DFT results

formula; symmetry; theory; result
YAmV2O8; I-4m2; DFT (r2SCAN); "m*_DOS (electrons) 21 mₑ; effective density of states in the conduction band at 300 K 2.3e+21 cm^-3; gap to the next-higher conduction band in the same spin channel 0.52 eV; m_dh* 22 mₑ; effective density of states for holes at T = 300 K 2.6e+21 cm^-3; separation of the two highest valence bands in the VBM spin channel 0.09 eV"
Cs2MnSe2; Ibam; r2SCAN+rVV10; "m*_DOS (electrons) 0.40 mₑ; effective density of states in the conduction band at 300 K 6.3e+18 cm^-3; gap to the next-higher conduction band in the same spin channel 0.35 eV; hole mass 5.9 mₑ; m_dh* 7.6 mₑ; effective density of states for holes at T = 300 K 5.3e+20 cm^-3"
BaSrY4O8; Pmc21; DFT (r2SCAN); "m*_DOS (electrons) 0.86 mₑ; effective density of states in the conduction band at 300 K 2e+19 cm^-3; energy separation to the next conduction band 0.31 eV; hole mass 3.2 mₑ; m_dh* 3.3 mₑ; effective density of states for holes at T = 300 K 1.5e+20 cm^-3"
Ti13O22; P-1; r2SCAN+U; "m*_DOS (electrons) 12 mₑ; effective density of states in the conduction band at 300 K 1e+21 cm^-3; gap to the next-higher conduction band in the same spin channel 0.00 eV; hole mass 49 mₑ; m_dh* 13 mₑ; effective density of states for holes at T = 300 K 1.2e+21 cm^-3"
KW3Cl9; P-31m; r2SCAN+U; "m*_DOS (electrons) 10 mₑ; effective density of states in the conduction band at 300 K 8.3e+20 cm^-3; gap to the next-higher conduction band in the same spin channel 0.29 eV; hole mass 6.3 mₑ; m_dh* 4.2 mₑ; effective density of states for holes at T = 300 K 2.1e+20 cm^-3"
AcNiReO6; P312; r2SCAN+U; "m*_DOS (electrons) 0.67 mₑ; effective density of states in the conduction band at 300 K 1.4e+19 cm^-3; gap to the next-higher conduction band in the same spin channel 0.53 eV; separation between E_c↑ and E_c↓ 0.07 eV; hole mass 4.4 mₑ; m_dh* 4.0 mₑ"
cubic K2Sn2O3; -; DFT (r2SCAN); "m*_DOS (electrons) 2.5 mₑ; effective density of states in the conduction band at 300 K 1e+20 cm^-3; energy separation to the next conduction band 0.00 eV; hole mass 0.27 mₑ; m_dh* 0.26 mₑ; effective density of states for holes at T = 300 K 3.4e+18 cm^-3"
C8H14ClN3O4; P-1; r2SCAN+rVV10; "m*_DOS (electrons) 7.6 mₑ; effective density of states in the conduction band at 300 K 5.3e+20 cm^-3; energy separation to the next conduction band 0.05 eV; m_dh* 19 mₑ; effective density of states for holes at T = 300 K 2.1e+21 cm^-3; E(VB) − E(VB−1) 0.09 eV"
NiCoCm2O6; R-3; r2SCAN+U; "m*_DOS (electrons) 2.7 mₑ; effective density of states in the conduction band at 300 K 1.1e+20 cm^-3; gap to the next-higher conduction band in the same spin channel 0.95 eV; separation between E_c↑ and E_c↓ 0.72 eV; hole mass 0.87 mₑ; m_dh* 2.3 mₑ"
In5GaS7; P21/m; DFT (r2SCAN); "m*_DOS (electrons) 0.39 mₑ; effective density of states in the conduction band at 300 K 6.2e+18 cm^-3; energy separation to the next conduction band 0.36 eV; hole mass 0.55 mₑ; m_dh* 0.58 mₑ; effective density of states for holes at T = 300 K 1.1e+19 cm^-3"
Sr2MgWN4; Pmmn; DFT (r2SCAN); "m*_DOS (electrons) 1.8 mₑ; effective density of states in the conduction band at 300 K 6e+19 cm^-3; energy separation to the next conduction band 0.59 eV; hole mass 2.3 mₑ; m_dh* 3.5 mₑ; effective density of states for holes at T = 300 K 1.6e+20 cm^-3"
Li2GeAs2; P21/c; DFT (r2SCAN); "m*_DOS (electrons) 2.9 mₑ; effective density of states in the conduction band at 300 K 1.3e+20 cm^-3; energy separation to the next conduction band 0.00 eV; hole mass 0.66 mₑ; m_dh* 0.73 mₑ; effective density of states for holes at T = 300 K 1.6e+19 cm^-3"
CsReF6; R-3; DFT (r2SCAN); "m*_DOS (electrons) 15 mₑ; effective density of states in the conduction band at 300 K 1.5e+21 cm^-3; gap to the next-higher conduction band in the same spin channel 4.48 eV; separation between E_c↑ and E_c↓ 0.81 eV; hole mass 44 mₑ; m_dh* 25 mₑ"
MgAl2Se4; I-42m; r2SCAN+rVV10; "m*_DOS (electrons) 0.22 mₑ; effective density of states in the conduction band at 300 K 2.7e+18 cm^-3; energy separation to the next conduction band 0.11 eV; hole mass 1.1 mₑ; m_dh* 7.0 mₑ; effective density of states for holes at T = 300 K 4.6e+20 cm^-3"
RaPdTeO6; P312; DFT (r2SCAN); "m*_DOS (electrons) 3.2 mₑ; effective density of states in the conduction band at 300 K 1.5e+20 cm^-3; energy separation to the next conduction band 0.51 eV; hole mass 4.4 mₑ; m_dh* 5.7 mₑ; effective density of states for holes at T = 300 K 3.4e+20 cm^-3"
KCuTe; P63/mmc; r2SCAN+rVV10; "m*_DOS (electrons) 0.17 mₑ; effective density of states in the conduction band at 300 K 1.8e+18 cm^-3; energy separation to the next conduction band 0.38 eV; hole mass 0.40 mₑ; m_dh* 1.1 mₑ; effective density of states for holes at T = 300 K 2.7e+19 cm^-3"